Computed values

Q: What does PBEsol give for Ge on B's site in cubic BAs [F-43m] (charge +1) (remark: from a small supercell, whose images affect the defect strongly)?
A: The distance from Ge to As (the 4 nearest As) is 2.32 Å and the stretching force constant between Ge and As (the 4 nearest As) is 12.2 eV/Å².